## MoReSe4 (Pmmn, orthorhombic), atomically thin sheet, 2L
rVV10 results
electronic density of states near the Fermi level (within about 0.2 eV): 0.490 states/eV per atom